DFT results

We ran r2SCAN on ZnGa2SiO6 [P4_2/nmc] and found that its volume is 10.2 A^3/atom.
When VPdGe [I-4m2] is calculated with r2SCAN, the density is 7.47 g/cm3, the ΔE vs. competing phases is 277 meV/atom, the atomization energy per atom is 4.41 eV per atom and the density of states at the Fermi level is 0.55 per eV per atom.
We ran PBEsol on AlTaO4 [I4_1/a] and found that its density is 7.88 g/cm3 and its ΔE vs. competing phases is 42 meV/atom. When AlTaO4 (alumotantite, Pbcn) is measured, the density is 7.47 g/cm³.
We ran r2SCAN on Ba3ScInSb4 [Pmn2_1] and found that its density is 4.94 g/cm3 and its atomization energy per atom is 3.60 eV per atom.
When antiperovskite Mn3RhN [Pm-3m] is calculated with r2SCAN, the magnetization M is 0.00 μB per atom.
When CrSeI(001) surface [Pmmn] is calculated with r2SCAN+rVV10, the ionization potential is 5.77 eV.
We ran HSE06 on CoMn2Br6 [Pnnm] and found that its computed Eg is 3.17 eV.
We ran r2SCAN+U on BaCuFeF6 [P-1] (remark: the magnetic order is undecided) and found that its highest magnetic moment on any atom is 4.05 μB, its magnetization is 0.05 T, its magnitude of the spin polarization at the Fermi level is 27 % and its FM stabilisation energy against the most favourable competing order is -11 meV per magnetic atom.
We ran r2SCAN on Cu2Ti2O5 [C2/m] and found that its volume is 11.1 A^3/atom.
We ran r2SCAN+rVV10 on AuTiS2 [R-3m] and found that its density is 6.92 g/cm3, its atomization energy per atom is 4.78 eV per atom and its density of states at the Fermi level is 0.385 per eV per atom.
We ran r2SCAN on TaCoNiAl [F-43m] and found that its K0 is 202 GPa.
When HfNb2O5 [P-1] is calculated with r2SCAN, the computed smallest direct gap is 0.38 eV.
When La2VAl3 [R-3m] is calculated with r2SCAN, the volume is 22.5 A^3/atom.
When YRuVO6 [Pna2_1] is calculated with r2SCAN, the highest magnetic moment on any atom is 0.98 μB, the magnetization is 0.00 T and the FM stabilisation energy against the most favourable competing order is -47 meV per magnetic atom.
When SnGeS3 [P21/m] is calculated with rev-vdW-DF2, the density is 3.98 g/cm3. In experiments on SnGeS3 (monoclinic, P21/c), the density is 3.879 g/cm³ (calculated from X-ray cell).
We ran r2SCAN on Ca3TeSe2 [Fddd] and found that its density is 3.98 g/cm3, its ΔE vs. competing phases is 22 meV/atom and its atomization energy per atom is 4.43 eV per atom.